DFT results

| Formula | Case | Functional | Remark | Initial-state Al 2p core-level binding energy shift relative to the pristine crystal, averaged over 7 atoms at 3.2 Å from the defect center (lower value of 2 inequivalent site types at that distance) [eV] | Aluminum 2p initial-state chemical shift in binding energy, referenced to the perfect lattice and averaged over the 5 atoms in the higher-valued of 2 distinct sets lying 3.2 Å from the centre of the defect [eV] |
|---|---|---|---|---|---|
| AlN | Re_Al defect, charge state +4 | r2SCAN | such values missed their lab check, which had only other elements | 2.15 | 2.20 |